DFT results

* ScCu2 (space group I4/mmm), (110) surface: learned potential, on a structure that it relaxed and DFT didn't E<sub>ads</sub>(H) (MLIP relaxation and energy) -0.60 eV, CH<sub>3</sub> adsorption energy from relaxation with a machine-learned potential 0.43 eV, MLP-predicted E<sub>ad</sub> of H minus that of CH<sub>3</sub> on the MLP-relaxed structure -1.03 eV
* PaAcO<sub>4</sub> (space group R-3m, no. 166): r²SCAN+rVV10 formation enthalpy -3.92 eV/atom
* CrOCl (space group Pmmn, no. 59): r²SCAN+rVV10 calculated band gap 1.55 eV; vs measured: band gap = 2.8 eV (bulk)
* wurtzstannite HgCu<sub>2</sub>GeS<sub>4</sub>: r²SCAN volumetric mass density 5.51 g/cm^3, energy above the convex hull of competing phases 1 meV per atom, cohesive energy per atom 3.37 eV/atom; vs measured: density = 5.5185 g/cm³ (high-temperature orthorhombic, calculated from X-ray cell)